Simulation summary

LiS4ScZn2 in R3m, No. 160 by DFT (r2SCAN) -> modulus of rigidity 22 GPa, E-modulus 60 GPa
Si3PCl in C2/m by r2SCAN+rVV10 -> modulus of rigidity 19 GPa, E-modulus 49 GPa
Mn2FeB2 in P4/mbm by DFT (r2SCAN) -> modulus of rigidity 164 GPa, E-modulus 394 GPa
CaFe4MnO8 in F-43m, No. 216 by r2SCAN+U -> modulus of rigidity 49 GPa, E-modulus 132 GPa
SbAs in Pbam by r2SCAN+rVV10 -> modulus of rigidity 16 GPa, E-modulus 40 GPa
Fe3GeIr8 in P-62m, No. 189 by DFT (r2SCAN) -> modulus of rigidity 125 GPa, E-modulus 327 GPa
PrFeO3 in Pnma by r2SCAN+U -> modulus of rigidity 85 GPa, E-modulus 220 GPa
RbLi(NO3)2 in P212121 by DFT (r2SCAN) -> modulus of rigidity 8 GPa, E-modulus 19 GPa
Li3NbO4 in C2/m by DFT (r2SCAN) -> modulus of rigidity 58 GPa, E-modulus 145 GPa
BCuS2 in P-4m2, No. 115 by DFT (r2SCAN) -> modulus of rigidity 68 GPa, E-modulus 171 GPa
CuGaMn6N2 in Amm2, No. 38 by DFT (r2SCAN) -> modulus of rigidity 73 GPa, E-modulus 177 GPa
AlNiS2 in I212121, No. 24 by DFT (r2SCAN) -> modulus of rigidity 36 GPa, E-modulus 96 GPa
Fe6Al9Ge in P4/nmm by DFT (r2SCAN) -> modulus of rigidity 107 GPa, E-modulus 249 GPa
Fe16ScTi3Zr4 in P-43m, No. 215 by DFT (r2SCAN) -> modulus of rigidity 84 GPa, E-modulus 209 GPa
Hg3Te4Tl2 in C2/c, No. 15 by DFT (PBEsol) -> modulus of rigidity 12 GPa, E-modulus 31 GPa
K2Ag4Te2Se in C2/m by r2SCAN+rVV10 -> modulus of rigidity 12 GPa, E-modulus 32 GPa
Ag2Hg5Te8Tl4 in P-1, No. 2 by DFT (PBEsol) -> modulus of rigidity 10 GPa, E-modulus 26 GPa
Al3CuFe2 in P4/mmm, No. 123 by DFT (PBEsol) -> modulus of rigidity 91 GPa, E-modulus 231 GPa
Al3B8BeCrMn7 in Pmm2, No. 25 by DFT (r2SCAN) -> modulus of rigidity 151 GPa, E-modulus 327 GPa
BiVO4 in P21/c by DFT (r2SCAN) -> modulus of rigidity 20 GPa, E-modulus 49 GPa
FeGa2MoRu3Sc in Cmme, No. 67 by DFT (PBEsol) -> modulus of rigidity 90 GPa, E-modulus 236 GPa
Cu4La4O9 in Pmm2, No. 25 by r2SCAN+U -> modulus of rigidity 31 GPa, E-modulus 85 GPa
Au4BaBiCs3Sr in R3m, No. 160 by r2SCAN+rVV10 -> modulus of rigidity 13 GPa, E-modulus 32 GPa
CaNiO2 in Fd-3m, No. 227 by r2SCAN+U -> modulus of rigidity 87 GPa, E-modulus 220 GPa
Mg4O5V in R-3m, No. 166 by DFT (r2SCAN) -> modulus of rigidity 116 GPa, E-modulus 284 GPa
BFeRu2 in P-6m2, No. 187 by DFT (r2SCAN) -> modulus of rigidity 132 GPa, E-modulus 337 GPa
As8CdPb in P-1, No. 2 by r2SCAN+rVV10 -> modulus of rigidity 16 GPa, E-modulus 42 GPa
Cu2FeGa3O7 in R3m by r2SCAN+U+rVV10 -> modulus of rigidity 56 GPa, E-modulus 153 GPa
FeMoO4 in C2/m by r2SCAN+U -> modulus of rigidity 54 GPa, E-modulus 145 GPa
MnMo6NbS16 in P-6m2, No. 187 by DFT (r2SCAN) -> modulus of rigidity 26 GPa, E-modulus 64 GPa
Fe4Rh2O9 in P-3c1 by DFT (r2SCAN) -> modulus of rigidity 79 GPa, E-modulus 211 GPa
Ti8Co2CuC8 in Cmme by DFT (r2SCAN) -> modulus of rigidity 145 GPa, E-modulus 359 GPa